First-principles data

A (0001) slab of Sr3ZnTa2O9 (P-3m1, No. 164) (top layer half a layer of Zn, then Sr, from the bulk band edges) was studied in r²SCAN, where its EA equals 0.9 eV.
Within r²SCAN, the (01-15) surface of Fe2Co2Ge (R-3m) (ending in Fe2Co2Ge over Fe2Co2Ge) is found to have a vertical relaxation of surface cobalt (negative towards the centre of the slab) of -0.07 Å, a vertical relaxation of surface iron (negative towards the centre of the slab) of -0.03 Å and a vertical relaxation of surface germanium (negative towards the centre of the slab) of 0.14 Å.
A vacancy on the Te sublattice in IrPTe (Pbca, No. 61) was studied in r2SCAN with HSE06 band edges (remark: further charges may be stable), where its unpaired-spin count for q = +1 equals 1, its unpaired-spin count for q = 0 equals 0.00 and its unpaired-spin count for q = -1 equals 1.
Within r2SCAN with HSE06 band edges, Ce incorporated on the Cd sublattice in Cd2OSe (I-42d, No. 122) (remark: further charges may be stable) is found to have an E_ZPL (hole capture, initial charge +1) of 0.42 eV, a relaxation energy for hole capture in charge state +1 of 0.26 eV, an average phonon energy ⟨ħω⟩ for hole trapping at a defect of charge +1 of 43 meV, a lower limit of the Huang-Rhys parameter for hole capture at q = +1 of 5.9 and a classical activation energy for non-radiative capture of a hole by the defect with charge +1 of 0.03 eV.